| compound | system | functional | remark | atoms-in-molecules (AIM) charge on Hf in the ground state [e] |
|---|---|---|---|---|
| clean monoclinic HfO2(001) surface | surface Hf atom (bonded to 6 O, and to Co of the adsorbate; 1.1 Å below the adsorbate-free surface's top heavy atom) beside intact adsorbed CoCp(CO)2, surface concentration Γ = 0.95 nm⁻² | r2SCAN on r2SCAN+rVV10 geometries | the surface is metastable, as it has a lower form; a bond of the surface opens | 2.52 |